Calculated properties

Within DD-PBE0 on HSE06 geometries, Ga_Zr-Nb_Zr in monoclinic zirconia (P21/c, No. 14) (charge -1, spin 1/2, about C1 symmetry, nucleus: Zr with 7 O at 2.06 to 2.27 Å, 3.43 Å from the atom with the most spin) (remark: hardly checked against measurements for such a metal; the isotropic part is numerically unsure by about 3 MHz; the isotropic part lacks core polarization) is found to have an isotropic ⁹¹Zr hyperfine coupling a of -11.8 MHz.

Within HSE06 hybrid DFT, Sc_Hf-H_i in HZO (Pc, No. 7) (ordered alloy, ground-state structure in each charge state) (remark: not checked against measurements) is found to have a lowest principal value of the elastic dipole (positive if it expands the crystal) (charge 0) of -0.5 eV, a middle principal value of the elastic dipole (positive if it expands the crystal) (charge 0) of 2.4 eV and a highest principal value of the elastic dipole (positive if it expands the crystal) (charge 0) of 4.8 eV.

C_N-Ga_Al in aluminum nitride (charge +1, spin 1, about C1 symmetry, nucleus: Al with 3 N at 1.85 to 1.86 Å and 1 C at 2.09 Å, 2.09 Å from the atom with the most spin) was studied in HSE06 hybrid DFT (remark: the isotropic part lacks core polarization), where its isotropic ²⁷Al hyperfine coupling a equals -4.96 MHz and its axial ²⁷Al hyperfine coupling b (A∥ = a + 2b) equals 8.42 MHz.

*WCl6 + *H → *WCl5 + *HCl on tetragonal WSi2(112), Si-terminated, with 7.2 H/nm² preadsorbed (periodic surface cell of 1.24 square nanometres) was studied in harmonic transition-state theory on optB88-vdW//rev-vdW-DF2 (remark: the same calculation in rev-vdW-DF2 missed its lab check on clean surfaces' barriers; the layer rearranges into a higher form than its reference, and a lower one may exist; a ligand has nearly left the adsorbed molecule; may be too fast, as any rise to the separated fragments isn't counted), where its log10 of the forward rate constant in s⁻¹ (200 °C, per site at unit coverages) equals -8.2, its log10 of the forward rate constant in s⁻¹ (300 °C, per site at unit coverages) equals -4.4 and its log10 of the forward rate constant in s⁻¹ (400 °C, per site at unit coverages) equals -1.8.